First-principles data

r2SCAN predicts that pyrite-type CdO<sub>2</sub> has a NN O–O separation of 1.49 angstrom and a Cd–O nearest-neighbor distance of 2.31 angstrom.

r2SCAN predicts that L12 VPd<sub>3</sub> has a V–Pd nearest-neighbor distance of 2.74 angstrom.

r²SCAN+rVV10 gives Ca5TeSe4 in I4/m a Ca–Se nearest-neighbor distance of 2.91 angstrom and a Ca–Te nearest-neighbor distance of 3.01 angstrom.

r²SCAN+U+rVV10 gives CdFeI4 in I-4 a Fe–I nearest-neighbor distance of 2.66 angstrom and a Cd–I nearest-neighbor distance of 2.80 angstrom.

r2SCAN predicts that LiO<sub>2</sub> in No. 14 has a NN O–O separation of 1.32 angstrom and a Li–O nearest-neighbor distance of 1.98 angstrom.

r2SCAN gives Zr2AlSi3 in Amm2 a NN Si–Si separation of 2.46 angstrom, an Al–Si nearest-neighbor distance of 2.65 angstrom and a Zr–Si nearest-neighbor distance of 2.72 angstrom.

r2SCAN predicts that La4Rh2Sn in Cc has a La–Rh nearest-neighbor distance of 2.66 angstrom and a Rh–Sn nearest-neighbor distance of 2.84 angstrom.

r2SCAN predicts that Li<sub>2</sub>ZrSe<sub>3</sub> in No. 12 has a Zr–Se nearest-neighbor distance of 2.69 angstrom and a Li–Se nearest-neighbor distance of 2.70 angstrom.

r²SCAN+rVV10 gives C18H10S2 in P21/c a C–H nearest-neighbor distance of 1.08 angstrom, a NN C–C separation of 1.36 angstrom and a C–S nearest-neighbor distance of 1.72 angstrom.

r2SCAN gives TlSrInF<sub>6</sub> in No. 74 an In–F nearest-neighbor distance of 2.05 angstrom, a Sr–F nearest-neighbor distance of 2.38 angstrom and a Tl–F nearest-neighbor distance of 2.81 angstrom.

r²SCAN+rVV10 predicts that C<sub>16</sub>H<sub>12</sub>BClN<sub>2</sub> in No. 4 has a H–N nearest-neighbor distance of 1.01 angstrom, a C–H nearest-neighbor distance of 1.08 angstrom, a NN C–C separation of 1.38 angstrom, a C–N nearest-neighbor distance of 1.38 angstrom, a B–N nearest-neighbor distance of 1.42 angstrom and a C–Cl nearest-neighbor distance of 1.74 angstrom.

r2SCAN predicts that RbLiHfF<sub>6</sub> in No. 163 has a Hf–F nearest-neighbor distance of 2.00 angstrom, a Li–F nearest-neighbor distance of 2.04 angstrom and a Rb–F nearest-neighbor distance of 2.82 angstrom.

r²SCAN+rVV10 predicts that La<sub>6</sub>Sb<sub>2</sub>TeS<sub>3</sub> in No. 12 has a La–S nearest-neighbor distance of 2.96 angstrom, a La–Sb nearest-neighbor distance of 3.19 angstrom and a La–Te nearest-neighbor distance of 3.23 angstrom.

r2SCAN predicts that ZrRuGa<sub>5</sub> in No. 123 has a Ru–Ga nearest-neighbor distance of 2.49 angstrom, a NN Ga–Ga separation of 2.71 angstrom and a Zr–Ga nearest-neighbor distance of 2.91 angstrom.

r2SCAN predicts that Ca<sub>2</sub>Ni<sub>2</sub>In in No. 15 has a NN Ni–Ni separation of 2.35 angstrom, a Ni–In nearest-neighbor distance of 2.63 angstrom and a Ca–Ni nearest-neighbor distance of 3.00 angstrom.

r2SCAN gives Li<sub>4</sub>(OH)<sub>3</sub>I in No. 11 an O–H nearest-neighbor distance of 0.96 angstrom, a Li–O nearest-neighbor distance of 1.91 angstrom and a Li–I nearest-neighbor distance of 2.81 angstrom.

r2SCAN gives Mg<sub>13</sub>Au<sub>2</sub> in No. 2 a Mg–Au nearest-neighbor distance of 2.65 angstrom.

r2SCAN gives NaTlF<sub>4</sub> in No. 123 a Tl–F nearest-neighbor distance of 2.28 angstrom and a Na–F nearest-neighbor distance of 2.37 angstrom.

r2SCAN gives Sr6RhAg in P-31c a Sr–Rh nearest-neighbor distance of 2.95 angstrom and a Sr–Ag nearest-neighbor distance of 3.20 angstrom.

r2SCAN gives SrPtCu<sub>4</sub> in No. 187 a NN Cu–Cu separation of 2.52 angstrom, a Pt–Cu nearest-neighbor distance of 2.57 angstrom and a Sr–Pt nearest-neighbor distance of 3.02 angstrom.

r²SCAN+U predicts that Rb2NpO4 in I4/mmm has a Np–O nearest-neighbor distance of 1.90 angstrom and a Rb–O nearest-neighbor distance of 2.92 angstrom.

r²SCAN+rVV10 predicts that K<sub>5</sub>Pa<sub>3</sub>Se<sub>8</sub> in No. 166 has a Pa–Se nearest-neighbor distance of 2.90 angstrom and a K–Se nearest-neighbor distance of 3.12 angstrom.

r2SCAN gives Ba<sub>2</sub>ThRuO<sub>6</sub> in No. 12 a Ru–O nearest-neighbor distance of 1.95 angstrom, a Th–O nearest-neighbor distance of 2.27 angstrom and a Ba–O nearest-neighbor distance of 2.83 angstrom.

r2SCAN gives LaIrPtP2 in P4/nmm an Ir–P nearest-neighbor distance of 2.38 angstrom, a Pt–P nearest-neighbor distance of 2.53 angstrom and a La–P nearest-neighbor distance of 3.16 angstrom.

r²SCAN+rVV10 predicts that AsTe<sub>3</sub> in No. 166 has an As–Te nearest-neighbor distance of 2.95 angstrom and a NN Te–Te separation of 3.17 angstrom.

r²SCAN+rVV10 gives AsO2 in P21/m an As–O nearest-neighbor distance of 1.66 angstrom.

r2SCAN predicts that CrRh2Ir5 in I4/mmm has a Cr–Ir nearest-neighbor distance of 2.68 angstrom, a NN Ir–Ir separation of 2.68 angstrom and a NN Rh–Rh separation of 2.69 angstrom.

r2SCAN gives Fr<sub>5</sub>IrO<sub>6</sub> in No. 12 an Ir–O nearest-neighbor distance of 1.91 angstrom and a Fr–O nearest-neighbor distance of 2.89 angstrom.

r2SCAN gives La<sub>2</sub>CuZn<sub>4</sub>Ge<sub>3</sub> in No. 115 a Cu–Zn nearest-neighbor distance of 2.49 angstrom, a Zn–Ge nearest-neighbor distance of 2.49 angstrom and a La–Ge nearest-neighbor distance of 3.25 angstrom.

r2SCAN predicts that InNbO<sub>4</sub> in No. 65 has a Nb–O nearest-neighbor distance of 1.95 angstrom and an In–O nearest-neighbor distance of 2.12 angstrom.

r2SCAN predicts that AgRhNpO<sub>6</sub> in No. 163 has a Rh–O nearest-neighbor distance of 1.99 angstrom, a Np–O nearest-neighbor distance of 2.06 angstrom and an Ag–O nearest-neighbor distance of 2.27 angstrom.

r2SCAN predicts that TbNiB<sub>4</sub> in No. 139 has a NN B–B separation of 1.68 angstrom, a Ni–B nearest-neighbor distance of 2.07 angstrom and a Tb–B nearest-neighbor distance of 2.76 angstrom.